Computed values

| compound | space group | case | method | remark | result |
|---|---|---|---|---|---|
| orthorhombic W2TaCN2 | Amm2 | (010) facet, 4.4 Å thick film | DFT-PBE | - | surface energy 2.71 J/m2 |
| orthorhombic NiPdGeSi | Pmn2_1 | - | DFT (LDA) | - | formation energy per atom -0.48 eV atom⁻¹ |
| 4H-germanium | - | point defect Sb_Ge (site 2 of 2), 1 of 32 replaced | MACE-MPA-0 (machine-learned potential) | - | energy of substitution 0.45 eV |
| trigonal InBP2 | P3m1 | (11-20) facet, 7.3 Å thick film | PBE+D3(BJ) | doubtful: it includes the strain energy of another functional's geometry | surface energy 0.30 J/m2 |
| orthorhombic NiPtGe2 | Pmn2_1 | (100) facet, 3.7 Å thick film | DFT-PBE | - | DOS(EF) 0.398 states/eV per atom |
| Y2Sc2In3N7 | Imm2 | - | DFT (r2SCAN) | - | length of lattice vector a 3.317 Å; cell parameter along the b axis 4.739 Å; c-axis length 22.96 Å |
| ZrSi (zirconium monosilicide) | - | (010) film, thickness ~10 Å, Pt replacing the outermost Zr atoms | hybrid DFT (HSE06) | doubtful: this k-mesh is coarse for a metal | workfunction 5.13 eV |
| L12 Pb3La | Pm-3m | (111) facet, 8.6 Å thick film | revPBE | doubtful | density of states within about 0.2 eV of the Fermi energy 0.517 states/eV per atom |